Within rev-vdW-DF2, the reaction Ir(CO)2* → Ir(CO)* + CO* on Si-terminated IrSi(011) (axes b < a < c) precovered with 15.3 Si per nm² (1.57 nm² cell) (remark: this method missed its lab check on clean surfaces' barriers; the barrier may be too high, as the path starts above the reactants' lowest state; the surface itself rearranges; the layer is metastable; the clean surface was searched harder than the layer) is found to have a transition-state destabilization relative to the clean surface, both energies referenced to the gas (positive = less stable) of -0.70 eV.